Calculated properties

LiMnPO₄ [Cmcm, orthorhombic], neutral O monovacancy (3-fold site), 28-atom cell; r2SCAN meta-GGA (remark: not the ground state); largest shift of a host atom: 0.173 Å
VNi₂Ga [P6₃/mmc, hexagonal], neutral N interstitial, 32-atom cell; r2SCAN meta-GGA; largest shift of a host atom: 0.215 Å
HfTi₃Al₂C₂ [P3m1, trigonal], neutral native C interstitial, 32-atom cell; r2SCAN meta-GGA; largest shift of a host atom: 0.121 Å
RbCdGeAs₂ [P1̄, triclinic], neutral Xe interstitial, 40-atom cell; r2SCAN meta-GGA; largest shift of a host atom: 1.152 Å
CuAlGe [F4̄3m, cubic], neutral native Al interstitial, 24-atom cell; r2SCAN meta-GGA; largest shift of a host atom: 0.132 Å
YFeIn₅ [P4/mmm, tetragonal], neutral B interstitial, 28-atom cell; r2SCAN meta-GGA; largest shift of a host atom: 0.352 Å
Cd3Zn3TeS3Se2 [Cm], neutral Se interstitial, 36-atom cell; r2SCAN meta-GGA; largest shift of a host atom: 1.937 Å
Hf₂ZrGeO₈ [I4̄2m, tetragonal], neutral native Hf interstitial, 24-atom cell; r2SCAN meta-GGA; largest shift of a host atom: 0.651 Å
LuAlNb₂O₈ [P1, triclinic], neutral native O interstitial, 36-atom cell; HSE06 hybrid DFT; largest shift of a host atom: 0.746 Å
ScZr₄In₅ [P4/mmm, tetragonal], neutral C interstitial, 40-atom cell; r2SCAN meta-GGA; largest shift of a host atom: 0.158 Å
K₂Zn₃O₄ [C2/c, monoclinic], neutral H interstitial, 36-atom cell; r2SCAN meta-GGA; largest shift of a host atom: 0.716 Å
MgNi₆Ga₈ [R3̄, rhombohedral], neutral native Ni interstitial, 30-atom cell; r2SCAN meta-GGA; largest shift of a host atom: 0.131 Å
YCuSe2 [P3m1], neutral Se vacancy (4-fold site), 36-atom cell; r2SCAN meta-GGA; largest shift of a host atom: 2.137 Å
RbIrPoO₆ [P312, trigonal], neutral Li interstitial, 27-atom cell; r2SCAN meta-GGA; largest shift of a host atom: 0.159 Å
TaMoCN [P3m1, trigonal], neutral native N interstitial, 32-atom cell; r2SCAN meta-GGA; largest shift of a host atom: 0.468 Å
PtNi5Se8 [I-4m2], neutral Se interstitial, 28-atom cell; r2SCAN meta-GGA; largest shift of a host atom: 1.514 Å